RPBE gives vacancy-assisted diffusion of substitutional platinum on iridium sites in fcc Ir (Fm3̄m) (path: the lowest for long-range travel) (remark: the same calculation in PBEsol missed its lab check) a migration volume (positive if pressure raises the barrier) of 3.7 Å³, a strain derivative of the migration barrier for biaxial strain in the (111) plane (tensile positive), minimum over orientations of -149 meV/%, a highest slope of migration energy vs. tensile biaxial strain in the (111) plane among hop orientations of -81 meV/%, a (∂E_m/∂ε)_min over orientations, uniaxial stress along [100], tension positive of -177 meV/% and a max. dE_m/dε over orientations (uniaxial stress ∥ [100], tensile ε > 0) of 41 meV/%.

HSE06 gives diffusion of interstitial carbon in HfZrO₄ (Pc) (an ordered alloy, path: the lowest for long-range travel along one line, charge +4) (remark: a rival form or path lies close; not checked against measurements) a migration volume (positive if pressure raises the barrier) of -3.2 Å³, a dE_m/dε for in-plane biaxial strain, (001) plane (ε > 0 in tension) of 37 meV/% and a slope of the hopping barrier versus tensile strain for uniaxial loading along [100] of 32 meV/%.

r2SCAN predicts that diffusion of interstitial chlorine in cubic GaAs (path: the lowest for long-range travel, charge +1) (remark: a rival form or path lies close; this method missed its lab check) has a migration volume (positive if pressure raises the barrier) of 4.0 Å³, a strain derivative of the migration barrier for biaxial strain in the (001) plane (tensile positive), minimum over orientations of -58 meV/%, a highest slope of migration energy vs. tensile biaxial strain in the (001) plane among hop orientations of 55 meV/%, a (∂E_m/∂ε)_min over orientations, uniaxial stress along [110], tension positive of -29 meV/% and a max. dE_m/dε over orientations (uniaxial stress ∥ [110], tensile ε > 0) of 29 meV/%.

PBEsol predicts that Sn migration by the interstitial mechanism in 3C-SiC (F-43m) (path: the lowest for long-range travel, charge +4) (remark: a rival form or path lies close; not checked against measurements) has a migration volume (positive if pressure raises the barrier) of 1.9 Å³, a strain derivative of the migration barrier for biaxial strain in the (001) plane (tensile positive), minimum over orientations of -148 meV/%, a highest slope of migration energy vs. tensile biaxial strain in the (001) plane among hop orientations of 23 meV/%, a (∂E_m/∂ε)_min over orientations, uniaxial stress along [110], tension positive of -169 meV/% and a max. dE_m/dε over orientations (uniaxial stress ∥ [110], tensile ε > 0) of 78 meV/%.

r2SCAN predicts that diffusion of interstitial zirconium in Ge-I (path: the lowest for long-range travel, charge +2) (remark: this method missed its lab check) has a migration volume (positive if pressure raises the barrier) of 12.0 Å³, a dE_m/dε for in-plane biaxial strain, (001) plane (ε > 0 in tension) of -70 meV/%, a (∂E_m/∂ε)_min over orientations, uniaxial stress along [110], tension positive of -48 meV/% and a max. dE_m/dε over orientations (uniaxial stress ∥ [110], tensile ε > 0) of -21 meV/%.

PBEsol gives diffusion of interstitial iron in c-Si (path: the lowest for long-range travel, charge 0) (remark: the same calculation in r2SCAN missed its lab check) a migration volume (positive if pressure raises the barrier) of 6.1 Å³, a strain derivative of the migration barrier for biaxial strain in the (001) plane (tensile positive), minimum over orientations of -48 meV/%, a highest slope of migration energy vs. tensile biaxial strain in the (001) plane among hop orientations of -31 meV/%, a (∂E_m/∂ε)_min over orientations, uniaxial stress along [110], tension positive of -36 meV/% and a max. dE_m/dε over orientations (uniaxial stress ∥ [110], tensile ε > 0) of -8 meV/%.

HSE06 predicts that vacancy-assisted diffusion of substitutional hafnium on zirconium sites in monoclinic ZrO₂ (P2₁/c) (path: the lowest for long-range travel along one line, charge -4) (remark: a rival form or path lies close; not checked against measurements) has a migration volume (positive if pressure raises the barrier) of -1.9 Å³, a dE_m/dε for in-plane biaxial strain, (001) plane (ε > 0 in tension) of -32 meV/% and a slope of the hopping barrier versus tensile strain for uniaxial loading along [100] of -14 meV/%.

PBEsol gives diffusion of interstitial boron in bixbyite In₂O₃ (path: the lowest for long-range travel, charge +3) (remark: a rival form or path lies close; not checked against measurements) a migration volume (positive if pressure raises the barrier) of -2.1 Å³, a strain derivative of the migration barrier for biaxial strain in the (001) plane (tensile positive), minimum over orientations of -71 meV/%, a highest slope of migration energy vs. tensile biaxial strain in the (001) plane among hop orientations of 82 meV/%, a (∂E_m/∂ε)_min over orientations, uniaxial stress along [110], tension positive of -45 meV/% and a max. dE_m/dε over orientations (uniaxial stress ∥ [110], tensile ε > 0) of 101 meV/%.